{"formula": "TS2, oxidation of In-As by H₂O₂ in water, cluster InCl₂(H₂O)-AsH₂ (model of InAs)", "case": "3 further explicit waters, etchant at 1 mol/L, multistep oxidation; at this point: In-As breaks", "xc": "B3LYP-D4/C-PCM", "In-As distance (bond to the leaving group) [Å]": 3.259, "magnitude of the imaginary frequency [cm-1]": 39}